copper metavanadate (CuV2O6) [P-1, no. 2], start: r²SCAN by spin-polarised G0W0@r²SCAN (with r²SCAN+U's spin-orbit coupling added) → G0W0 quasiparticle band gap including spin-orbit coupling (r2SCAN starting point) 2.72 eV, exchange splitting of the conduction band edge from G0W0 on top of r2SCAN including spin-orbit coupling 0.00 eV, onset of unoccupied d states measured from the conduction band bottom (G0W0+SOC, r2SCAN starting point) 0.00 eV
Ba3ZnAl4 [P63mc, no. 186] by DFT-r2SCAN → volumetric mass density 4.16 g cm⁻³, formation energy ΔE_cp relative to the most competing phases 2 meV atom⁻¹, crystal binding energy relative to isolated atoms 3.04 eV atom⁻¹, DOS(E_F) 0.50 per eV per atom
FeCo6 [R-3, no. 148], double counting: fixed, bands: r2scan, kelvin: 600, wavelength: 5000 by r²SCAN+DMFT at 600 K with a fixed double counting, paramagnetic, from the conductivity under 0.5 eV → DMFT plasma frequency from the optical conductivity below 0.5 eV 6.70 eV
Th4N [Pm-3m] by DFT-r2SCAN → shear modulus 45 GPa, E 114 GPa
AuInSe2 [Cc, no. 9] by DD-r²SCANH with spin-orbit coupling → bandgap difference (lowest direct − fundamental, DD-r2SCANH) 0.42 eV
BaSn2S5 [Pccn, no. 56] by DFT-r2SCAN → r2SCAN-BTE κ_l ∥ a at 300 K 2.04 W/(m K), BTE-calculated b-direction phonon thermal conductivity κ_ph at 300 K in r2SCAN 1.23 W/(m K), c-axis κ_lat at 300 K from first-principles Boltzmann transport (r²SCAN) 0.59 W/(m K), mean free path above which phonons carry half of the heat at 300 K (Boltzmann transport, r²SCAN) 19.1 nm, directionally averaged lattice thermal conductivity κ_l at 300 K for a monoisotopic composition (Peierls–Boltzmann equation, r2SCAN) 1.30 W/(m K), τ_4ph⁻¹/τ_tot⁻¹ for heat-carrying modes (r2SCAN-BTE, T = 300 K) 8.1 %
CuGa5Te8 [P-42m], temperature: 600, bands: hse06, carriers: holes, doping: 19 by phonons at Γ and the response to a field (r²SCAN+rVV10) → static dielectric constant used in AMSET 13.2, effective polar phonon frequency in energy units 23 meV
Ca5Ge3O11 [P-1] by DFT-r2SCAN → shear modulus 33 GPa, E 88 GPa
ScNi2Si2 [I4/mmm, no. 139] by DFT-r2SCAN → transport spin polarisation P_t (negative for minority spin) 0.00 %, lowest plasma frequency ω_p along any direction 4.45 eV, largest principal value of the plasma frequency tensor 6.26 eV, resistivity–mean free path product 9.1 10⁻¹⁶ Ω m², minimum ρλ over the transport axes 6.6 10⁻¹⁶ Ω m², highest ρλ among the transport axes 11.4 10⁻¹⁶ Ω m²
Mg2Pd2Ga [C2/c], start: r²SCAN by G0W0@r²SCAN → G0W0 quasiparticle lifetime of electrons 2 eV above the Fermi level 8.3 fs, electron IMFP at 2 eV (G0W0) 6.7 nm, quasihole lifetime at 2 eV from one-shot GW 12.2 fs, inelastic scattering length of holes at 2 eV in the G0W0 approximation 3.3 nm, electron IMFP at 5 eV (G0W0) 1.9 nm
Ba5Nb2O10 [Cmc21, no. 36] by r²SCANh, of the electrons alone, at long wavelengths → birefringence 0.056, refractive index n 1.974
CaAl2Se4 [Cccm] by a photodiode's simulation (drift-diffusion, with HSE06's gap and AMSET on r²SCAN's bands) → bandwidth (BW) as a photodiode 5.56 GHz, efficiency-bandwidth product 5.56 GHz, photodiode saturation current density 561.0 A/cm², QE at 213 nm 100 %